DFT results

1. TiSi2 (titanium disilicide) (space group Fddd), C54, b < a < c, uniaxial strain ⊥ (100), transverse lattice vectors fixed: r²SCAN interatomic distance of the most elongated Ti-Si neighbor pair at 0% strain in tension 2.778 Å, interatomic distance of the most elongated Ti-Si neighbor pair at 1.2% strain in tension 2.813 Å, interatomic distance of the most elongated Ti-Si neighbor pair at 3% strain in tension 2.866 Å, interatomic distance of the most elongated Ti-Si neighbor pair at 6% strain in tension 2.959 Å, interatomic distance of the most elongated Ti-Si neighbor pair at 9% strain in tension 3.058 Å, interatomic distance of the most elongated Ti-Si neighbor pair at 10.5% strain in tension 3.115 Å
2. Ru(CH3NC(CH3)NCH2)(Me-amd)(CO)2 adsorbed on Ru(0001), Me-amd: N,N'-dimethylacetamidinate: rev-vdW-DF2 (remark: some starts fell apart, so it may be short-lived) shortest bond from adsorbate Ru to surface Ru 2.77 Å, nearest surface Ru distance from adsorbate C 2.01 Å, nearest surface Ru distance from adsorbate N 2.12 Å, maximum C-N bond length within the adsorbate 1.48 Å, maximum Ru-C bond length within the adsorbate 2.17 Å, longest intra-adsorbate C-C bond length 1.51 Å
3. RhAl (rhodium aluminide) (space group Pm-3m), free-standing [110] NW (diameter 0.49 nm), 6-atom Al3Rh3 repeat unit, axial transport at 300 K: r²SCAN (remark: not checked against measurements; gapped, so only thermal carriers conduct and the value is very unsure) ballistic Landauer conductance 0.119 G₀, ballistic electrical conductance divided by cross-section area 0.0491 ×10¹⁵ S/m², Sharvin conductance per unit area relative to the bulk value 0.119, conductivity ratio σ/σ_bulk assuming equal, constant relaxation times 0.0532
4. aqueous cleavage of the Si-O bond of Si(CH3)3-OSi(OH)3 (a cluster model of a silylated oxide or low-k film) by water, microsolvated by 3 additional waters, in pure water, direct adduct-free channel: LC-ωPBE-D3(BJ)/SMD//B3LYP-D4 (remark: this method missed its lab check) G_rel of the reactant complex (RC) at 25 °C, with the infinitely separated reactants set to zero 8.3 kJ/mol, free energy of activation (ΔG‡) measured from the separate reactants for replacing one Si-O bond by a new Si-O bond with 3 hydrogen transfers at 25 °C 149.2 kJ/mol, G_rel of the product complex (25 °C, reference: infinitely separated reactants) 27.6 kJ/mol